{"formula": "OH-covered amorphous SiO2 (4.1 nm⁻²)", "case": "etch step (*O)SiF3 + HF(g) → *OH + SiF4(g) (HF breaking the last Si-O back bond; once the site has reacted with 2 HF), Si site, starting bonds (Å): F 1.56, F 1.57, F 1.57, O 1.60, cell 1.45 nm²", "xc": "r2SCAN+rVV10", "remark": "one patch of a glass that a learned potential made; one site of one small amorphous model; the surface is metastable, as it has a lower form", "Si-F separation at the saddle point (bond formed in the reaction) [Å]": 1.84, "O-H separation at the saddle point (bond formed in the reaction) [Å]": 1.20, "fluorine-hydrogen distance in the transition-state geometry, for the bond that breaks [Å]": 1.18, "silicon-oxygen distance in the transition-state geometry, for the bond that breaks [Å]": 1.74, "lower bound on the imaginary frequency of the transition state [cm^-1]": 887}
{"formula": "Si(100)-(2×1), with one F on each dimer atom", "case": "etch step (*Si)SiF3 + HF(g) → *SiH + SiF4(g) (HF breaking the last Si-Si back bond; once the site has reacted with 2 F2), 1.18 nm² cell", "xc": "r2SCAN+rVV10", "Si-F separation at the saddle point (bond formed in the reaction) [Å]": 1.83, "Si-H separation at the saddle point (bond formed in the reaction) [Å]": 1.93, "fluorine-hydrogen distance in the transition-state geometry, for the bond that breaks [Å]": 1.09, "Si-Si distance at the transition state, a bond that the reaction breaks [Å]": 2.68, "lower bound on the imaginary frequency of the transition state [cm^-1]": 719}